{"formula": "BeTe", "sg": "F-43m", "case": "-2.25% [110] uniaxial strain, lateral dimensions fixed", "xc": "PET-OMat-S (machine-learned potential)", "energy relative to the unstrained cell [meV/atom]": 4.459, "uniaxial stress, positive in tension [GPa]": -2.796}
{"formula": "Mg7Se2Te5", "sg": "R3m", "xc": "PET-MAD-S 1.6 (machine-learned potential)", "bulk modulus [GPa]": 38}
{"formula": "Al4P3As", "sg": "P-4m2", "xc": "PBEsol", "static dielectric constant": 10.8}
{"formula": "WVNbTi", "sg": "F-43m", "xc": "PET-OMAD-S (machine-learned potential)", "remark": "without LO-TO splitting", "highest zone-center phonon frequency [cm-1]": 261}
{"formula": "ZnNiPtSc", "sg": "I-4m2", "xc": "PBEsol", "remark": "without LO-TO splitting", "highest zone-center phonon frequency [cm-1]": 284}
{"formula": "ZrGe4SiN8", "sg": "R3m", "xc": "PET-OMat-S (machine-learned potential)", "shear modulus (Hill average) [GPa]": 127.5, "Young's modulus (Hill average) [GPa]": 313.9, "elastic constant C11 [GPa]": 405.3, "elastic constant C12 [GPa]": 104.6, "elastic constant C13 [GPa]": 93.75, "elastic constant C33 [GPa]": 359.0}
{"formula": "SnZnF6", "sg": "Fm-3m", "xc": "LDA", "shear modulus (Hill average) [GPa]": 36.78, "Young's modulus (Hill average) [GPa]": 99.03, "elastic constant C11 [GPa]": 242.9, "elastic constant C12 [GPa]": 39.59, "elastic constant C44 [GPa]": 15.57}
{"formula": "ZrAgRbF6", "sg": "P312", "xc": "LDA", "remark": "doubtful: it relaxed to a cell whose proportions differ from the given one's by over 8%", "calculated band gap [eV]": 3.00}
{"formula": "B3AlP3As", "sg": "Amm2", "case": "at 4.5 GPa", "xc": "HSE12", "calculated band gap [eV]": 0.66}
{"formula": "In4PAs3", "sg": "I-42m", "xc": "PET-OMAD-S (machine-learned potential)", "remark": "without LO-TO splitting", "highest zone-center phonon frequency [cm-1]": 304}
{"formula": "RuMoTi2N2", "sg": "Imm2", "xc": "TPSS", "density of states within about 0.4 eV of the Fermi level [states/eV per atom]": 0.615}
{"formula": "Ru3TiC", "sg": "Pm-3m", "xc": "LAK", "density of states within about 0.2 eV of the Fermi level [states/eV per atom]": 0.270}
{"formula": "Cu2LuLaO2Se2", "sg": "P4mm", "case": "(100) plane strained biaxially by +1%", "xc": "TASK", "calculated smallest direct gap [eV]": 2.119}
{"formula": "In2YCsI4Br2", "sg": "P1", "case": "uniaxially strained by -1% along [001]", "xc": "HSE06", "calculated band gap [eV]": 3.00}
{"formula": "Ca4Te3O", "sg": "Pm-3m", "xc": "SOGGA", "birefringence (extraordinary less ordinary index)": 0.000}
{"formula": "B2PSb", "sg": "R3m", "xc": "PBEsol", "calculated band gap [eV]": 0.18}